Computed values

Compound  Symmetry  Case  Functional  Remark  Result
SrReF6  R-3  -  r2SCAN+rVV10  -  maximum local spin moment 2.578 Bohr magnetons
Na2InRhCl6  R3  on the lattice of Na2LiRhCl6  r2SCAN meta-GGA  -  maximum local spin moment 1.659 Bohr magnetons
copper metasilicate (CuSiO3)  Pmma, orthorhombic  -1.5% uniaxial strain parallel to [010]  rMS-RPBEl  not the ground state  maximum local spin moment 0.693 Bohr magnetons
MnHg3Se4  P-42m, tetragonal  -  r2SCAN meta-GGA  -  maximum local spin moment 4.401 Bohr magnetons
Mg2NiO3  Immm, orthorhombic  -1.5% axial strain along [100] at fixed cross-section  r2SCAN+rVV10  -  maximum local spin moment 1.632 Bohr magnetons; strain energy per atom 2.387 meV atom⁻¹; stress along the uniaxial loading direction (positive for tension) -5.684 GPa
NiSnF6  R-3  -  r2SCAN-L  -  maximum local spin moment 1.742 Bohr magnetons
CaOsRuO6  P312, trigonal  -  LAK  -  maximum local spin moment 0.000 Bohr magnetons
Pd3FeZn2  P4/mmm, tetragonal  in the unit cell of Pd3FeCu2  HSE06 hybrid DFT  -  maximum local spin moment 3.577 Bohr magnetons